Calculated properties

Calculations on BiAlPbBaO₆ [F4̄3m] with DFT-PBEsol (remark: doubtful: the cell and its end members may not have kept one structure) yield an alloy formation enthalpy from the Fm3̄m parent compounds Ba₂AlBiO₆ and Pb₂AlBiO₆ of -1.149 meV/atom.